According to PBE0-D3(BJ)//ωB97X-D3(BJ), the gas-phase reaction between WO2Cl2 and HBr yielding the addition product WO(OH)BrCl2 (remark: not checked against measurements) has a ΔH_rxn at 298 K of -43.0 kJ mol⁻¹.

According to PBE0-D3(BJ)//ωB97X-D3(BJ), the gas-phase ligand exchange SnCl4 + SiH(CH3)3 → SnHCl3 + SiCl(CH3)3 (remark: not checked against measurements) has a ΔH_rxn at 298 K of -46.3 kJ mol⁻¹.

According to PBE0-D3(BJ)//ωB97X-D3(BJ), gas-phase CH3CH2I activation by Co(CH2CHCH2)(CO)2 through oxidative addition to yield Co(CH2CHCH2)(C2H5)I(CO)2 (remark: the same calculation in ωB97M-V missed its lab check on transition metals' reaction enthalpies; the path may end in a higher isomer of the product) has a ΔH_rxn at 298 K of -39.5 kJ mol⁻¹.

According to ωB97M-V//ωB97X-D3(BJ), the gas-phase ligand exchange AlF3 + Al(N(CH3)2)3 → Al(N(CH3)2)F2 + Al(N(CH3)2)2F (remark: not checked against measurements) has a ΔH_rxn at 298 K of -25.2 kJ mol⁻¹, a reaction Gibbs energy Δ_rG at 100 °C and 1 bar of -35.6 kJ mol⁻¹, a reaction Gibbs energy Δ_rG at 200 °C and 1 bar of -38.3 kJ mol⁻¹, a reaction Gibbs energy Δ_rG at 300 °C and 1 bar of -41.1 kJ mol⁻¹ and a reaction Gibbs energy Δ_rG at 400 °C and 1 bar of -43.8 kJ mol⁻¹.